First-principles data

According to PBE0-D3(BJ), gaseous Ti(GeH3)(NMe2)3 has a Ti-Ge distance (centre to ligand) of 2.624 Å, a Ti-N distance (centre to ligand) of 1.875 Å, an intrinsic atomic orbital charge on the central Ti of 1.19 e and a Bader charge on the central Ti of 1.95 e.